DFT results

| Formula | System | Theory | Remark | Energy of mixing from AsN and SbN as such sheets [meV/atom] |
|---|---|---|---|---|
| SbAsN2 | ultrathin sheet | hybrid DFT (HSE06) | doubtful: it includes the strain energy of another functional's geometry | -1.435 |